Task: estimate the DFT (PBEsol) result for a Cd$_{2}$Hg$_{2}$SeTe$_{3}$(11$\bar{2}$0) slab in P3m1, trigonal (6.8-Å-thick slab).
Answer: mean distance to the closest neighbouring atom 2.712 Å, z$_{max}$ − z$_{min}$ of the slab's atomic positions 5.020 Å and minimum interatomic distance 2.587 Å

Task: estimate the PBE+D3(BJ) result for a 2D slab of ordered Sb$_{2}$S$_{1.5}$Te$_{1.5}$ in Cm, monoclinic (2 ML).
Answer: mean distance to the closest neighbouring atom 2.766 Å, vertical height h between the lowest and highest atoms 17.04 Å and average layer-to-layer distance 9.725 Å

Q: What does PBE+D3(BJ) give for a sheet of In4Te2SeS in Pm (1 layer)?
A: The mean distance to the closest neighbouring atom is 2.669 Å, the vertical height h between the lowest and highest atoms is 5.774 Å, the cell length a is 4.141 Å and the unit cell dimension b is 7.120 Å.

Q: What does DFT (PBE) give for the (100) surface of AgCuAl2 in Imm2 (5.8 Å film)?
A: The mean distance to the closest neighbouring atom is 2.530 Å, the z$_{max}$ − z$_{min}$ of the slab's atomic positions is 5.129 Å and the minimum interatomic distance is 2.497 Å.

Task: estimate the DFT (PBEsol) result for a film with its surfaces parallel to the (100) planes of LaZnSbO (around 8 Å in thickness, indices relative to the ordered structure's axes, outermost Sb exchanged for As).
Answer: mean distance to the closest neighbouring atom 2.390 Å, vertical height h between the lowest and highest atoms 6.027 Å and distance from a substituted site to the nearest host atom in the film 2.433 Å

Task: estimate the DFT (PBEsol) result for a Fe$_{2}$CoNi(100) slab in I$\bar{4}$m2, tetragonal (6.9-Å-thick slab).
Answer: mean distance to the closest neighbouring atom 2.408 Å, z$_{max}$ − z$_{min}$ of the slab's atomic positions 5.285 Å and minimum interatomic distance 2.376 Å

Task: estimate the DFT (PBEsol) result for a film with its surfaces parallel to the (001) planes of Al$_{2}$Si$_{2}$O$_{7}$ (around 9 Å in thickness, indices relative to the ordered structure's axes, outermost Al exchanged for Ga).
Answer: mean distance to the closest neighbouring atom 1.651 Å, vertical height h between the lowest and highest atoms 7.366 Å and distance from a substituted site to the nearest host atom in the film 1.745 Å

Q: What does DFT (PBEsol) give for the (010) surface of Mn2GaB in Pmn21 (6.5 Å film)?
A: The mean distance to the closest neighbouring atom is 2.095 Å, the z$_{max}$ − z$_{min}$ of the slab's atomic positions is 4.424 Å and the minimum interatomic distance is 1.995 Å.

Task: estimate the DFT (PBE) result for an ordered Zr$_{0.5}$Ti$_{0.5}$O$_{2}$(100) slab in I$\bar{4}$m2, tetragonal (3.9-Å-thick slab).
Answer: mean distance to the closest neighbouring atom 1.907 Å, z$_{max}$ − z$_{min}$ of the slab's atomic positions 3.241 Å and minimum interatomic distance 1.789 Å

Task: estimate the DFT (PBEsol) result for a Ba$_{2}$CuO$_{3}$(010) slab in Immm, orthorhombic (8.2-Å-thick slab).
Answer: mean distance to the closest neighbouring atom 2.138 Å, z$_{max}$ − z$_{min}$ of the slab's atomic positions 6.545 Å and minimum interatomic distance 1.865 Å

Task: estimate the DFT (PBEsol) result for a thortveitite-type Lu$_{2}$Si$_{2}$O$_{7}$(110) slab (15.8-Å-thick slab).
Answer: mean distance to the closest neighbouring atom 1.730 Å, z$_{max}$ − z$_{min}$ of the slab's atomic positions 14.81 Å and minimum interatomic distance 1.618 Å

Q: What does DFT (PBEsol) give for an In$_{2}$AlNSb$_{2}$(100) slab in I$\bar{4}$m2, tetragonal (8.2-Å-thick slab)?
A: The mean distance to the closest neighbouring atom is 2.404 Å, the z$_{max}$ − z$_{min}$ of the slab's atomic positions is 7.039 Å and the minimum interatomic distance is 2.113 Å.

Task: estimate the DFT (PBEsol) result for a Cu$_{2}$GeSe$_{4}$(101) slab in I$\bar{4}$2m, tetragonal (4.8-Å-thick slab).
Answer: mean distance to the closest neighbouring atom 2.290 Å, z$_{max}$ − z$_{min}$ of the slab's atomic positions 3.783 Å and minimum interatomic distance 2.270 Å

Task: estimate the DFT (PBEsol) result for a Sc$_{2}$AlN$_{3}$(100) slab in Cmc2$_{1}$, orthorhombic (10.6-Å-thick slab).
Answer: mean distance to the closest neighbouring atom 1.965 Å, z$_{max}$ − z$_{min}$ of the slab's atomic positions 8.725 Å and minimum interatomic distance 1.900 Å

Q: What does DFT (PBE) give for an IrRh$_{5}$(100) slab in C2/m, monoclinic (13.3-Å-thick slab)?
A: The mean distance to the closest neighbouring atom is 2.679 Å, the z$_{max}$ − z$_{min}$ of the slab's atomic positions is 10.99 Å and the minimum interatomic distance is 2.666 Å.

Task: estimate the DFT (PBEsol) result for a Cu$_{3}$Sn(0001) slab in P6$_{3}$/mmc, hexagonal (4.3-Å-thick slab).
Answer: mean distance to the closest neighbouring atom 2.590 Å, z$_{max}$ − z$_{min}$ of the slab's atomic positions 2.459 Å and minimum interatomic distance 2.535 Å

Q: What does DFT (PBEsol) give for a VNbO$_{4}$(100) slab in Imm2, orthorhombic (3.9-Å-thick slab)?
A: The mean distance to the closest neighbouring atom is 1.831 Å, the z$_{max}$ − z$_{min}$ of the slab's atomic positions is 2.394 Å and the minimum interatomic distance is 1.799 Å.

Task: estimate the DFT (PBEsol) result for a hexagonal NbSi$_{2}$(0001) slab (8.8-Å-thick slab).
Answer: mean distance to the closest neighbouring atom 2.565 Å, z$_{max}$ − z$_{min}$ of the slab's atomic positions 6.606 Å and minimum interatomic distance 2.541 Å

Task: estimate the DFT (PBE) result for a cubic BAs(110) slab (20.4-Å-thick slab).
Answer: mean distance to the closest neighbouring atom 2.065 Å, z$_{max}$ − z$_{min}$ of the slab's atomic positions 19.04 Å and minimum interatomic distance 2.008 Å

Q: What does rev-vdW-DF2 give for a 2D slab of SnGeSSe in P2$_{1}$/m, monoclinic (1 layer thick)?
A: The mean distance to the closest neighbouring atom is 2.549 Å, the vertical height h between the lowest and highest atoms is 8.193 Å, the cell length a is 3.985 Å and the unit cell dimension b is 4.308 Å.

Q: What does DFT (PBEsol) give for a TeSe(100) slab in C2, monoclinic (16.7-Å-thick slab)?
A: The mean distance to the closest neighbouring atom is 2.600 Å, the z$_{max}$ − z$_{min}$ of the slab's atomic positions is 14.84 Å and the minimum interatomic distance is 2.535 Å.

Task: estimate the DFT (PBEsol) result for a FeCoB$_{2}$(010) slab in Pmc2$_{1}$, orthorhombic (7.8-Å-thick slab).
Answer: mean distance to the closest neighbouring atom 1.907 Å, z$_{max}$ − z$_{min}$ of the slab's atomic positions 6.751 Å and minimum interatomic distance 1.699 Å

Task: estimate the DFT (PBE) result for a Ta$_{2}$TiC$_{3}$(001) slab in Immm, orthorhombic (9.4-Å-thick slab).
Answer: mean distance to the closest neighbouring atom 2.163 Å, z$_{max}$ − z$_{min}$ of the slab's atomic positions 7.836 Å and minimum interatomic distance 2.097 Å

Task: estimate the DFT (PBEsol) result for a chalcopyrite ZnSnP$_{2}$(110) slab (4.0-Å-thick slab).
Answer: mean distance to the closest neighbouring atom 2.355 Å, z$_{max}$ − z$_{min}$ of the slab's atomic positions 2.573 Å and minimum interatomic distance 2.302 Å